Computed values

MACE-MPA-0 (machine-learned potential) gives SrBiSbB2O7 (R3) a C11 of -67.32 GPa, a C12 of 269.6 GPa, a C13 of 50.19 GPa, a C33 of 129.7 GPa and a C44 of -30.68 GPa.
mTASK gives CuFeBr2I2 (P1) ((010) in-plane biaxial strain of +2%) a net spin moment of 0.00 μB/atom.
PET-MAD-S 1.6+D3(BJ) (machine-learned potential) predicts that C3H5F5NNb (Pna2_1) has an atomic volume of 12.9 Å³ per atom.
EAM (force field) predicts that Fe2Mo (P6_3/mmc) ((11-20) in-plane biaxial strain of +0.75%) has a strain energy of 1.636 meV/atom and a mean in-plane normal stress in the tension-positive convention of 2.649 GPa.
r²SCAN gives RbKCdTe (F-43m) a lowest zone-center optical phonon frequency (negative if imaginary) of 41.56 cm⁻¹.
HSE06 predicts that Ba2La2Cu2Se3S3 (Pm) has an atomic volume of 27.9 Å³ per atom.
r²SCAN predicts that Sc4In3N7 (I4/mmm) has an a of 3.235 angstrom, a length of lattice vector c of 32.13 angstrom, a density of 6.147 g cm⁻³, an average nearest-neighbor distance ⟨dNN⟩ of 2.243 angstrom, a shortest In–neighbor distance in the first coordination shell of 2.288 angstrom and a maximum distance from In to its first-shell neighbors of 2.353 angstrom.
BEEF-vdW gives NbCrPt6 (P4/mmm) (remark: doubtful: it includes the strain energy of another functional's geometry) a heat of formation of -0.41 eV/atom.
HSE06 gives MoTi2SnS8 (P3m1) a density of electronic states g(E) within roughly 0.4 eV on either side of the Fermi level of 0.157 states/eV per atom.
r²SCAN predicts that Zr8In4GaSn3 (I4/mmm) (on the lattice of Zr8In4Al3Ga) has a density of electronic states g(E) within roughly 0.4 eV on either side of the Fermi level of 0.521 states/eV per atom.
r²SCAN gives CuGe2As3 (Cc) (at 2 GPa) a maximum distance from Cu to its first-shell neighbors of 2.339 angstrom and a relative change in volume ΔV/V0 of -2.553 %.
r2SCAN+D3(BJ) gives NbMo3Se6Te2 (P3m1) an atomic volume of 22.0 Å³ per atom.